Simulation summary

| compound | space group | system | theory | static k value |
|---|---|---|---|---|
| BrH4ILiNaO2 | Pm | under 4 GPa | DFT-LDA | 7.0 |
| ordered BaSi0.25Ge0.75O3 | P1 | - | GGA-PBEsol | 12.1 |
| F2LuO6ScSe2 | Pm | - | r²SCAN | 9.5 |
| S3ScY | R3c | - | GGA-PBEsol | 19.9 |